DFT results

formula; symmetry; case; theory; remark; result
[Ni(C2O4)2(H2O)2]²⁻(aq); -; "octahedral, triplet, ligand bound by 4 carboxyl O; ligand, in any protonation state: oxalate"; B3LYP-D4/C-PCM with no outer waters; -; highest normal-mode frequency (harmonic) 3828 cm-1
H interstitial defect in amorphous InGaZnO4; -; S5 (168-atom structural model); DD-PBE0 + transition-state theory with r2SCAN prefactors; "a learned potential made the glass; the activation energy is too high, to judge by measurements"; "common logarithm of the defect's diffusion coefficient in cm² s⁻¹, charge state +1, 100 °C -17.8; common logarithm of the defect's diffusion coefficient in cm² s⁻¹, charge state +1, 200 °C -14.5; common logarithm of the defect's diffusion coefficient in cm² s⁻¹, charge state +1, 300 °C -12.3; common logarithm of the defect's diffusion coefficient in cm² s⁻¹, charge state +1, 400 °C -10.7"
the gas-phase reaction Al(Me-amd)Cl2 → AlCl2 + Me-amd; -; Me-amd: N,N'-dimethylacetamidinate; optB88-vdW//PBE0-D3(BJ); not checked against measurements; reaction enthalpy ΔrH at T = 298 K 479.6 kJ/mol
the head-to-tail 90° domain wall on (011) in polar orthorhombic (Pca21) ZrO2; -; a twin that exchanges b and c, by the operation (-a,c,b); r2SCAN+rVV10; not checked against measurements; "σDW 542 mJ/m²; barrier for the whole wall to move one step, with oxygen staying in its cation tetrahedron 99.7 mJ/m²; critical electric field for barrier-free sideways motion of the whole domain boundary at 0 K, with no O leaving its cation tetrahedron 6.9 MV/cm; change in polarization across the wall, with oxygen staying in its cation tetrahedron 76.1 μC cm⁻²; lattice expansion perpendicular to the wall plane 7 pm"
the reaction AlI3* → AlI2* + I* on Al/Co-terminated CoAl(110); -; -; RPBE//rev-vdW-DF2; "an adsorbate has partly split; it probably has a faster way to split"; reaction barrier measured from the adsorbed reactant 0.11 eV
Co-decorated Σ7 (21-30)[0001] STGB of HCP Ru; -; replacing Ru, 3.28 solute atoms per nm²; PBEsol; the functionals differ on the solute's moment; Co solute magnetic moment 0.89 Bohr magnetons
hydroxylated (0001) surface of α-Al2O3 with a bridging OH density of 15.3 nm⁻²; -; reaction O-H* + Ru(EtCp)2 → O-Ru(EtCp)* + EtCpH (first ligand exchange), 1.37 nm² simulation cell; rev-vdW-DF2//r2SCAN+rVV10; r2SCAN+rVV10 missed its lab check on barriers; "ΔE‡ (from the adsorbed state) 3.50 eV; apparent barrier referenced to separated reactants 2.61 eV; reverse barrier from the adsorbed products 0.51 eV"
Σ19 (331)[1-10] symmetric tilt grain boundary in rock-salt HfN; -; -; PBEsol; not checked against measurements; W_sep (work of separation) 3.54 J m⁻²
half-Heusler MgNiSb; F-43m, cubic; r²SCAN geometry; r2SCAN + SOC; -; average Fermi velocity 7.25 ×10⁵ m/s
c-silicon; -; substitutional Fe atom, q = -1, 1 unpaired spin; HSE06 (partly with r2SCAN force constants) + T-matrix; "not checked against measurements; leaves out scattering by the defect's spin or reorientation; rough, as its electronic state depends on the k-points"; phonon-scattering resonance frequency f_res 1.8 THz
MgCp2 adsorbed on β-Si3N4(0001) with 6.0 NH2 and 6.0 NH per nm²; -; associative (non-dissociative) adsorption at 0.67 nm⁻²; r2SCAN+rVV10; "not checked against measurements; partly dissociated, with a bond stretched by over 18%"; ΔE_ads (negative means binding) -0.73 eV
reaction Ni(CH3CH(CH3)NC(CH3)NC(CH3)CH3)* → Ni* + CH3CH(CH3)NC(CH3)NC(CH3)CH3* on Al/Ni-terminated NiAl(110); -; -; optB88-vdW//rev-vdW-DF2; the same calculation in rev-vdW-DF2 missed its lab check; reaction barrier measured from the adsorbed reactant 0.68 eV
4H-SiC(0001), with one OH on each top Si atom; -; recoil ejection of OH from the surface, entire OH fragment knocked perpendicularly away from the surface, initially held by 1 O–Si bond with its O atom 0.41 Å lower than the highest atom, lateral cell area 0.98 nm², 0 K; r2SCAN; Bader's method divides the host's own bonds unreliably; average QTAIM charge of the Si atoms directly bonded to it before the impulse 2.86 e
α-cristobalite SiO2(101) with 4.9 single silanols per nm²; -; "reaction O-Hf(NEtMe)3* + AcOH → O-Hf(NEtMe)2(OAc)* + HNEtMe (co-reactant's ligand exchange; following O-H* + Hf(NEtMe)4 → O-Hf(NEtMe)3* + HNEtMe; the grafted Hf is bonded to one O and one OH of the surface), 1.63 nm² cell"; rev-vdW-DF2//r2SCAN+rVV10; "not checked against measurements; other bonds change too"; "energy of the separated products relative to the separated reactants -1.78 eV; pre-desorption reaction energy, from separated reactants to adsorbed products -1.58 eV"
Fe–Pt pair (neutral atoms, isolated); -; lowest-energy state found, classical scattering from the repulsive branch, as a function of c.m. collision energy; scalar-relativistic MP2; "not checked against measurements; less sure, as one determinant describes the pair poorly; far from CCSD(T), as second order isn't enough"; σMT(E = 100 eV) 4.11 Å²
titanium nitride; Fm-3m, cubic; under [221] uniaxial tensile stress; r2SCAN; past the first instability in r2SCAN; "transverse strain ε_[1-10] under an applied tensile strain of 15% -3.0 %; transverse strain ε_[1-10] under an applied tensile strain of 17.5% -3.3 %; transverse strain ε_[1-10] under an applied tensile strain of 20% -3.6 %; transverse strain ε_[1-10] under an applied tensile strain of 22.5% -3.8 %; transverse strain ε_[1-10] under an applied tensile strain of 25% -3.8 %; transverse strain ε_[1-10] under an applied tensile strain of 27.5% -3.7 %"
tetragonal (P42/nmc) ZrO2 with Gd on 6.25% of the cation sites and compensating vacancies on 1.56% of the O sites; -; clamped to the polar phase's (001) plane at -2% biaxial strain, in its own lowest orientation, one quasi-random Zr30Gd2O63 cell; LDA; the same calculation in r2SCAN+rVV10 missed its lab check; "tr(ε^S)/3 (static, relative) 32.5; out-of-plane static dielectric constant (constant strain, c axis in plane) 36.4; minimum principal static dielectric constant (clamped, constant strain) 23.9; middle eigenvalue of the static dielectric tensor at fixed strain 35.1; largest principal static dielectric constant at fixed strain 38.5"
Si-rich a-SiN:H with 13 at.% H (Si52N56H16 model); -; reaction Si-N + H2 → Si-H + H-N of one molecule with one Si-N bond, for one 1.85 Å Si–N bond chosen for its low-energy transition state, attacked Si coordinated by 4 N, leaving N by 3 Si, Si–N–Si angles 110° and 131° to that bond; rev-vdW-DF2 on r2SCAN+rVV10 geometries; "barely checked against measurements; the glass is a bond-switching model; probably about 0.2 eV too low, to judge by coupled cluster on molecules"; "transition state energy ETS (referenced to the free gas and pristine glass) 1.32 eV; activation energy relative to the molecule's lowest-energy state next to the bond 1.44 eV"
In-Ga-O in the amorphous phase (In:Ga at. ratio 1:1); -; "Ga atom (neighbours O at 1.82, 1.84, 1.86 and 2.20 Å; nearest metal Ga at 2.89 Å; 2.19 Å from the defect) at an O vacancy (charge +1; the missing O was bonded to 3 Ga; nearest metals Ga at 1.9 Å, Ga at 2.2 Å, Ga at 2.2 Å, Ga at 3.3 Å and In at 3.3 Å)"; LAK on r2SCAN geometries; "a learned potential made the glass; it may ionize in a larger cell; this form is never the stable one in HSE06"; "site-projected s spin magnetisation (PAW sphere) 0.009 electrons; p-projected spin density integrated over the atomic PAW sphere 0.009 electrons; net spin of d character in the atom's projector augmented-wave sphere 0.003 electrons"
hydroxylated rutile SnO2 (110) surface with terminal and bridging OH densities of 4.7 and 4.7 nm⁻² respectively; -; reaction O-H* + InCl3 → O-InCl2* + HCl (first ligand exchange), 1.29 nm² simulation cell; RPBE//r2SCAN+rVV10; "r2SCAN+rVV10 missed its lab check on barriers; other bonds change too; sensitive to the slab's thickness"; "ΔE‡ (from the adsorbed state) 1.00 eV; apparent barrier referenced to separated reactants 0.56 eV; reverse barrier from the adsorbed products 0.14 eV; overall reaction barrier, maximum energy rise from any state to a subsequent state, including product desorption 1.00 eV"
In2O3 with an amorphous structure; -; "O atom (bonded to 3 In; 3.08 Å from the defect) at an O vacancy holding one H (charge -1; as H on metal; the missing O was bonded to 3 In; nearest metals In at 1.4 Å, In at 1.9 Å, In at 2.3 Å, In at 3.1 Å and In at 3.8 Å)"; LAK on r2SCAN geometries; "such values missed their lab check; a learned potential made the glass; metals trap two of the electrons, and in HSE06 such forms are almost never as stable as charge +1"; electric quadrupole coupling constant C_Q of the O-17 nucleus 3.38 MHz
free-standing (011) slab of polar orthorhombic (Pca21) HfO2 with 8 cation layers; -; polarization along c, 1 Cl⁻ adsorbed on the positive surface and 1 H⁺ on the negative surface per 37 Å² cell; one-shot HSE06 on r2SCAN+rVV10 orbitals and geometries; "not checked against measurements; rough, as the bare film leaves this phase"; total-energy change per pair of compensating surface charges, relative to the bare film, with HCl consumed (negative if favored) -1.288 eV
gas-phase reaction Ir(dmap)3 + H2O → Ir(OH)(dmap)2 + Hdmap; -; dmap: 1-dimethylamino-2-propoxo; PBE0-D3(BJ); "not checked against measurements; the saddle lies below the separated products; the barrier from the reactants' complex may be much higher"; "single-step enthalpy of the transition state relative to separated reactants at 298 K 0.0 kJ/mol; activation entropy ΔS‡ at 298 K and 1 bar, elementary step, referenced to the isolated reactants -131 J/(mol K)"
Al3Ni; Pnma, orthorhombic; interstitial Al; RPBE + transition-state theory with r2SCAN vibrations; "the same calculation in r2SCAN missed its lab check on diffusion in compounds; its lowest form is Al on Ni's site plus Ni interstitial"; log10(D_defect,b / cm² s⁻¹) at 300 °C -5.7
non-crystalline Ta2O5 with 4.7 surface OH groups per square nanometer; -; "reaction [C4H9S]* + MoCl5 → Cl* + [C4H9S]MoCl4 at a full inhibitor layer of butanethiol (bound by BuSH + OH* → C4H9S* + H2O; 3.1 per nm²), lateral cell area 1.27 nm², under 10 Pa of gas"; transition-state theory on rev-vdW-DF2//r2SCAN+rVV10; "not checked against measurements; a higher saddle may lie on the way; from a constrained structure, not a true saddle; one patch of a glass that a learned potential made; other bonds change too; the products lie above the transition state; the slab has a lower form; with estimated vibrations"; log10 of the reactive uptake coefficient at 400 °C 0.0
(0001) facet of a graphite crystal; -; one impact of a neutral 14 eV Ar atom, θi = 45° from the normal, impact parameters b1 = 1.90 Å and b2 = 0.92 Å (both top-layer C), Ts = 0 K, at F_max on the projectile; RPBE on r2SCAN geometries; "not checked against measurements; one trajectory, not a mean"; potential energy change ΔE_pot from the resting slab and far-off projectile 4.97 eV
free-standing (101) slab of polar orthorhombic (Pca21) Hf0.5Zr0.5O2 with 8 cation layers; -; polar axis c, Hf and Zr in alternate planes, with 1 × (O replaced by N on the positive face and H⁺ added on the negative face) per 37 Å² cell; r2SCAN+rVV10; not checked against measurements; "distance between cation planes 1 and 2, counting from the positively polarised side 1.671 Å; distance between cation planes 2 and 3, counting from the positively polarised side 1.857 Å; distance between cation planes 3 and 4, counting from the positively polarised side 1.823 Å; distance between cation planes 4 and 5, counting from the positively polarised side 1.818 Å; distance between cation planes 5 and 6, counting from the positively polarised side 1.792 Å; distance between cation planes 6 and 7, counting from the positively polarised side 1.906 Å"
bare IrO2(110) surface; -; "etch step *Ir + *OH + HCl(g) → *Ir-Cl + H2O(g) (HCl turning OH into H2O; once the site has reacted with 1 HCl), in-plane supercell area: 1.20 nm2"; RPBE//r2SCAN+rVV10; not checked against measurements; "E_rxn at the best site found, isolated reactants to isolated products -0.15 eV; energy of the adsorbed product state with respect to the separated reactants -0.98 eV"
Σ67 (337)[1-10] symmetric tilt grain boundary in diamond-cubic Ge; -; -; r2SCAN; "a lower structure may exist; may depend on the cell's size"; minimum Ge-Ge distance 2.40 Å
gas-phase reaction MoCp(CO)2(NO) → MoCp(CO)2 + NO; -; -; optB88-vdW//PBE0-D3(BJ); "not checked against measurements; a ground state's spin is unsure"; reaction enthalpy ΔrH at T = 298 K 382.5 kJ/mol
layer of adsorbed NO on Mo/Si-terminated tetragonal MoSi2(110); -; periodic surface cell of 1.25 square nanometres; optB88-vdW//rev-vdW-DF2; not checked against measurements; "mean adsorption energy per adsorbate at 2.4 per nm² (negative values mean binding) -2.98 eV; mean adsorption energy per adsorbate at 5.6 per nm² (negative values mean binding) -2.66 eV; mean adsorption energy per adsorbate at 8.0 per nm² (negative values mean binding) -2.44 eV; mean adsorption energy per adsorbate at 8.8 per nm² (negative values mean binding) -2.30 eV; mean adsorption energy per adsorbate at 9.6 per nm² (negative values mean binding) -2.17 eV"
amorphous In-Ga-Zn oxide (In:Ga:Zn = 1:1:2); -; O atom (bonded to 2 In and 2 Zn at 1.93 to 2.21 Å), defect-free, quenched sample 6; r2SCAN with semicore states; "such values missed their lab check; a learned potential made the glass"; electric quadrupole coupling constant C_Q of the O-17 nucleus -2.35 MHz